First-principles data

With r2SCAN+rVV10, we obtain for tetragonal Rb2TcI2Cl4 in I4/mmm an electric field gradient V_zz at Rb of 1.19 ×10²¹ V/m², an EFG asymmetry parameter η at the Rb site of 0.00, a magnitude of the Rb quadrupole coupling constant of 3.86 MHz, a Rb NQR frequency ν_NQR (highest line) of 1.93 MHz, an electric field gradient V_zz at Tc of 4.10 ×10²¹ V/m² and an EFG asymmetry parameter η at the Tc site of 0.00. Calculations on Rh3CuIn2 in P4/mmm with r2SCAN yield an electric field gradient V_zz at Cu of 2.32 ×10²¹ V/m², an EFG asymmetry parameter η at the Cu site of 0.00, a magnitude of the Cu quadrupole coupling constant of 12.4 MHz, a Cu NQR frequency ν_NQR (highest line) of 6.18 MHz, an electric field gradient V_zz at In of -1.13 ×10²¹ V/m² and an EFG asymmetry parameter η at the In site of 0.00. Calculations on tetragonal K4AgCl6 in P4/mnc with r2SCAN+rVV10 yield an electric field gradient V_zz at K of -1.43 ×10²¹ V/m², an EFG asymmetry parameter η at the K site of 0.04, a magnitude of the K quadrupole coupling constant of 2.09 MHz, a K NQR frequency ν_NQR (highest line) of 1.04 MHz, an electric field gradient V_zz at Ag of 7.37 ×10²¹ V/m² and an EFG asymmetry parameter η at the Ag site of 0.00. With r2SCAN, we obtain for orthorhombic LaW2B6 in Immm an electric field gradient V_zz at La of 11.4 ×10²¹ V/m², an EFG asymmetry parameter η at the La site of 0.20, a magnitude of the La quadrupole coupling constant of 56.7 MHz, a La NQR frequency ν_NQR (highest line) of 12.1 MHz, an electric field gradient V_zz at W of 20.5 ×10²¹ V/m² and an EFG asymmetry parameter η at the W site of 0.50. With r2SCAN, we obtain for CoPt3Ge4 in Pm an electric field gradient V_zz at Co of -1.73 ×10²¹ V/m², an EFG asymmetry parameter η at the Co site of 0.91, a magnitude of the Co quadrupole coupling constant of 17.6 MHz and a Co NQR frequency ν_NQR (highest line) of 3.44 MHz. With r2SCAN, we obtain for orthorhombic YAu4Ge2 in Cmmm an electric field gradient V_zz at Y of -2.44 ×10²¹ V/m², an EFG asymmetry parameter η at the Y site of 0.37, an electric field gradient V_zz at Ge of 3.30 ×10²¹ V/m², an EFG asymmetry parameter η at the Ge site of 0.16, a magnitude of the Ge quadrupole coupling constant of 15.6 MHz and a Ge NQR frequency ν_NQR (highest line) of 2.60 MHz. Calculations on monoclinic C7H14CuN4S2 in P21 with r2SCAN+rVV10 yield an electric field gradient V_zz at Cu of -7.41 ×10²¹ V/m², an EFG asymmetry parameter η at the Cu site of 0.84, a magnitude of the Cu quadrupole coupling constant of 39.4 MHz and a Cu NQR frequency ν_NQR (highest line) of 21.9 MHz. Calculations on tetragonal Fe2PtGa in P4/mmm with r2SCAN yield an electric field gradient V_zz at Fe of 5.48 ×10²¹ V/m², an EFG asymmetry parameter η at the Fe site of 0.93, an electric field gradient V_zz at Ga of 0.95 ×10²¹ V/m², an EFG asymmetry parameter η at the Ga site of 0.00, a magnitude of the Ga quadrupole coupling constant of 3.93 MHz and a Ga NQR frequency ν_NQR (highest line) of 1.97 MHz. Calculations on monoclinic Ni2Pt8Zn in C2/m with r2SCAN yield an electric field gradient V_zz at Ni of 4.33 ×10²¹ V/m², an EFG asymmetry parameter η at the Ni site of 0.38, a magnitude of the Ni quadrupole coupling constant of 16.9 MHz, a Ni NQR frequency ν_NQR (highest line) of 8.67 MHz, an electric field gradient V_zz at Zn of -1.21 ×10²¹ V/m² and an EFG asymmetry parameter η at the Zn site of 0.66. With r2SCAN+U, we obtain for delafossite AgCoO2 in R-3m an electric field gradient V_zz at O of 2.39 ×10²¹ V/m², an EFG asymmetry parameter η at the O site of 0.00, a magnitude of the O quadrupole coupling constant of 1.48 MHz and an O NQR frequency ν_NQR (highest line) of 0.444 MHz. Calculations on tetragonal Sr2MnPd4As3 in P-4m2 with r2SCAN yield an electric field gradient V_zz at Sr of 1.35 ×10²¹ V/m², an EFG asymmetry parameter η at the Sr site of 0.74, a magnitude of the Sr quadrupole coupling constant of 9.99 MHz, a Sr NQR frequency ν_NQR (highest line) of 1.59 MHz, an electric field gradient V_zz at Mn of 2.58 ×10²¹ V/m² and an EFG asymmetry parameter η at the Mn site of 0.00. Calculations on monoclinic Y2Ir2Ga3 in C2/m with r2SCAN yield an electric field gradient V_zz at Y of -8.65 ×10²¹ V/m² and an EFG asymmetry parameter η at the Y site of 0.41. With r2SCAN+rVV10, we obtain for tetragonal LaYRu in I4mm an electric field gradient V_zz at La of -13.0 ×10²¹ V/m², an EFG asymmetry parameter η at the La site of 0.00, a magnitude of the La quadrupole coupling constant of 65.0 MHz, a La NQR frequency ν_NQR (highest line) of 13.9 MHz, an electric field gradient V_zz at Y of -0.01 ×10²¹ V/m² and an electric field gradient V_zz at Ru of 5.56 ×10²¹ V/m². With r2SCAN, we obtain for orthorhombic Mn3NiAl4 in Pmmm an electric field gradient V_zz at Ni of 4.64 ×10²¹ V/m², an EFG asymmetry parameter η at the Ni site of 0.16, a magnitude of the Ni quadrupole coupling constant of 18.2 MHz and a Ni NQR frequency ν_NQR (highest line) of 9.12 MHz. Calculations on tetragonal Y2Zn7In in P-4m2 with r2SCAN yield an electric field gradient V_zz at Y of 4.01 ×10²¹ V/m², an EFG asymmetry parameter η at the Y site of 0.20, an electric field gradient V_zz at In of -5.69 ×10²¹ V/m², an EFG asymmetry parameter η at the In site of 0.00, a magnitude of the In quadrupole coupling constant of 106 MHz and an In NQR frequency ν_NQR (highest line) of 17.7 MHz. With r2SCAN+rVV10, we obtain for triclinic C15H17N3O3S in P-1 an electric field gradient V_zz at S of 20.6 ×10²¹ V/m², an EFG asymmetry parameter η at the S site of 0.64, a magnitude of the S quadrupole coupling constant of 34.6 MHz and a S NQR frequency ν_NQR (highest line) of 18.4 MHz. Calculations on K2AgYCl6 in P21/c with r2SCAN+rVV10 yield an electric field gradient V_zz at Y of 0.68 ×10²¹ V/m² and an EFG asymmetry parameter η at the Y site of 0.40. Calculations on tetragonal ScPt2Au in I4/mmm with r2SCAN yield an electric field gradient V_zz at Sc of -2.18 ×10²¹ V/m², an EFG asymmetry parameter η at the Sc site of 0.00, a magnitude of the Sc quadrupole coupling constant of 11.6 MHz and a Sc NQR frequency ν_NQR (highest line) of 2.49 MHz. Calculations on Zr3Zn4Sn2 in C2/m with r2SCAN yield an electric field gradient V_zz at Sn of 3.32 ×10²¹ V/m² and an EFG asymmetry parameter η at the Sn site of 0.49. With r2SCAN+rVV10, we obtain for triclinic C15H15BrN2O3 in P-1 an electric field gradient V_zz at Br of 72.9 ×10²¹ V/m², an EFG asymmetry parameter η at the Br site of 0.09, a magnitude of the Br quadrupole coupling constant of 544 MHz and a Br NQR frequency ν_NQR (highest line) of 273 MHz. With r2SCAN, we obtain for tetragonal SrYIn2 in P4/mmm an electric field gradient V_zz at Y of -1.03 ×10²¹ V/m², an EFG asymmetry parameter η at the Y site of 0.00, an electric field gradient V_zz at Sr of 1.90 ×10²¹ V/m², an EFG asymmetry parameter η at the Sr site of 0.00, a magnitude of the Sr quadrupole coupling constant of 14.0 MHz and a Sr NQR frequency ν_NQR (highest line) of 2.34 MHz. Calculations on orthorhombic YFe2BC in Cmcm with r2SCAN yield an electric field gradient V_zz at Y of 6.40 ×10²¹ V/m², an EFG asymmetry parameter η at the Y site of 0.02, an electric field gradient V_zz at Fe of 2.97 ×10²¹ V/m², an EFG asymmetry parameter η at the Fe site of 0.48, an electric field gradient V_zz at B of 0.81 ×10²¹ V/m² and an EFG asymmetry parameter η at the B site of 0.15. Calculations on CsRbPaBr6 in P-31c with r2SCAN+rVV10 yield an electric field gradient V_zz at Cs of 3.46 ×10²¹ V/m², an EFG asymmetry parameter η at the Cs site of 0.00, a magnitude of the Cs quadrupole coupling constant of 0.287 MHz, a Cs NQR frequency ν_NQR (highest line) of 0.061 MHz, an electric field gradient V_zz at Rb of 3.43 ×10²¹ V/m² and an EFG asymmetry parameter η at the Rb site of 0.00. With r2SCAN, we obtain for ScAl2Si in I4/mmm an electric field gradient V_zz at Sc of -0.78 ×10²¹ V/m², an EFG asymmetry parameter η at the Sc site of 0.00, a magnitude of the Sc quadrupole coupling constant of 4.17 MHz, a Sc NQR frequency ν_NQR (highest line) of 0.894 MHz, an electric field gradient V_zz at Al of 0.11 ×10²¹ V/m² and an EFG asymmetry parameter η at the Al site of 0.00.